At the ωB97X-D3(BJ) level, gaseous NbCl4(OiPr)⁻ (doublet, anion of: tetrachloro(isopropoxo)niobium) shows a largest Cl-Nb-O angle of 120 degrees.